Computed values

[DFT-PBEsol] Ag4 Sc5 Zn1(110) surface (space group #123), 4.8 Å thick film: N(E) within ~0.2 eV of E_F = 1.375 states/eV per atom